{"compound": "MgCdSn2P4", "space_group": "I-4", "method": "GGA-PBEsol", "average volume per atom [Å^3/atom]": 24.9}
{"compound": "Cd2Sn2SSe2Te", "space_group": "Pmm2", "system": "in the unit cell of Sn2Pb2SSe2Te", "method": "r²SCAN", "lowest ω_opt(Γ) (< 0 if imaginary) [cm^-1]": -83.42}
{"compound": "YCuPb5", "space_group": "P4/mmm", "method": "PET-OMat-S (machine-learned potential)", "incompressibility [GPa]": 46}
{"compound": "PbSiC", "space_group": "Imm2", "method": "vdW-DF-cx", "ΔEf [eV/atom]": 0.97}
{"compound": "SrNiZnAl2", "space_group": "I4mm", "system": "on the lattice of SrPtZnAl2", "method": "GGA-PBEsol", "remark": "without LO-TO splitting", "highest Γ-point phonon frequency [cm^-1]": 274}
{"compound": "KAsS2", "space_group": "P-3m1", "method": "GGA-PBEsol", "remark": "without LO-TO splitting", "highest Γ-point phonon frequency [cm^-1]": 280}
{"compound": "β-BaHfP2O8", "system": "(0001) in-plane biaxial strain of -1.5%", "method": "MACE-MPA-0 (machine-learned potential)", "total energy per atom referenced to zero strain [meV atom⁻¹]": 4.654, "half-trace of the in-plane stress tensor (compression negative) [GPa]": -3.223}
{"compound": "Mg3CdTe4", "space_group": "P-43m", "system": "external pressure of 1 GPa", "method": "r²SCAN", "lowest ω_opt(Γ) (< 0 if imaginary) [cm^-1]": 42.66, "average lattice thermal conductivity at room temperature [W/mK]": 6.851, "κl,avg (300 K, no isotope scattering) [W/mK]": 7.034}
{"compound": "NaGaP2Se3S3", "space_group": "P1", "method": "mTASK", "calculated Eg [eV]": 2.65}
{"compound": "Ir3Ga", "space_group": "P4/mmm", "method": "r²SCAN", "ΔEf [eV/atom]": -0.12}
{"compound": "SrAgO2", "space_group": "C2/m", "system": "-1.2% uniaxial strain parallel to [001]", "method": "LDA", "total energy per atom referenced to zero strain [meV atom⁻¹]": 0.678, "applied uniaxial stress (σ > 0 for tension) [GPa]": -1.093}
{"compound": "V4SiSnC2", "space_group": "P-6m2", "system": "on the lattice of V4GaSnC2", "method": "r²SCAN", "density of electronic states g(E) within roughly 0.2 eV on either side of the Fermi level [states/eV per atom]": 0.705}
{"compound": "YScCdAg", "space_group": "F-43m", "method": "vdW-DF3-opt1", "remark": "without LO-TO splitting", "highest Γ-point phonon frequency [cm^-1]": 168}
{"compound": "AgPN2", "space_group": "I-42d", "method": "GAM", "incompressibility [GPa]": 169}
{"compound": "Ta6MoRh", "space_group": "Cmmm", "system": "in the unit cell of V6MoRh", "method": "GGA-PBEsol", "λ": 0.239, "300 K electron mean free path [nm]": 16.32}
{"compound": "LuC3O6H3", "space_group": "R3m", "method": "MACE-MPA-0 (machine-learned potential)", "ΔEf [eV/atom]": -1.60}
{"compound": "L10 InMg", "method": "WC", "density of electronic states g(E) within roughly 0.2 eV on either side of the Fermi level [states/eV per atom]": 0.396}
{"compound": "ZnCd3SSeTe2", "space_group": "Cm", "method": "GGA-PBEsol", "calculated Eg [eV]": 0.49}
{"compound": "GaAl2N3", "space_group": "Immm", "system": "-2.4% uniaxial strain along [010], other dimensions held", "method": "r²SCAN", "total energy per atom referenced to zero strain [meV atom⁻¹]": 7.610, "applied uniaxial stress (σ > 0 for tension) [GPa]": -11.97}
{"compound": "InAl2PSb2", "space_group": "P3m1", "method": "r²SCAN", "remark": "without LO-TO splitting", "highest Γ-point phonon frequency [cm^-1]": 349}
{"compound": "BiAlS3", "space_group": "P21/m", "method": "GGA-PBEsol", "CBM effective mass [m_e]": 0.38}
{"compound": "CaLaPt4", "space_group": "Immm", "method": "optB88-vdW", "remark": "doubtful: it includes the strain energy of another functional's geometry", "ΔEf [eV/atom]": -0.97}
{"compound": "Y6Si3Te2S", "space_group": "C2/m", "method": "GGA-PBEsol", "density of electronic states g(E) within roughly 0.4 eV on either side of the Fermi level [states/eV per atom]": 0.312, "GH [GPa]": 41.12, "Hill-averaged Young's modulus [GPa]": 104.3, "ω_max(Γ) of the simulation cell [cm^-1]": 280.5, "Y2SiTe–Y2SiS mixing energy (P4/mmm endmembers as reference) [meV atom⁻¹]": 3.149, "Poisson's ratio (Voigt–Reuss–Hill average)": 0.269}
{"compound": "GaAl3P3As", "space_group": "Pmm2", "method": "PBEsol+D3", "calculated minimum direct energy gap [eV]": 1.448}
{"compound": "Ba2Ca2Au4AsP3", "space_group": "Cm", "method": "HSE", "BaCaAu2As2–BaCaAu2P2 mixing energy (P-3m1 endmembers as reference) [meV atom⁻¹]": 2.079}
{"compound": "BaNiO3 (barium nickelate)", "space_group": "P63mc", "system": "+0.8% uniaxial strain parallel to [1-100]", "method": "r²SCAN", "remark": "without LO-TO splitting", "highest Γ-point phonon frequency [cm^-1]": 647}
{"compound": "Sn2TiS5Se", "space_group": "Cm", "method": "vdW-DF-cx", "remark": "doubtful: the gap is so narrow that the bands may be crossed or inverted", "calculated Eg [eV]": 0.13}
{"compound": "In2ZrN2", "space_group": "R-3m", "method": "r²SCAN+D3(BJ)", "remark": "without LO-TO splitting", "highest Γ-point phonon frequency [cm^-1]": 572}
{"compound": "RuCu8", "space_group": "I4/mmm", "method": "HSE", "density of electronic states g(E) within roughly 0.2 eV on either side of the Fermi level [states/eV per atom]": 0.381}
{"compound": "Mg3Co2Ga", "space_group": "P4/mmm", "method": "HSE", "remark": "doubtful: it relaxed to a cell whose proportions differ from the given one's by over 8%", "vt (polycrystal) [km s⁻¹]": 2.878, "elastic Debye temperature θD [K]": 368.2}
{"compound": "Cd7S4TeSe2", "space_group": "Cm", "method": "HSE", "average volume per atom [Å^3/atom]": 27.7}
{"compound": "LiCuGa2Se4", "space_group": "I-4", "system": "under uniaxial strain of +1.5% in the [110] direction, other dimensions fixed", "method": "r²SCAN", "remark": "doubtful", "static k value": 9.7}